SevenNet-l3i5 (machine-learned potential) predicts that triclinic ZnMgSi2P3N (#1) has a mixing enthalpy with respect to P21 MgZnSi2N4 and P21 MgZnSi2P4 of 105.7 meV per atom.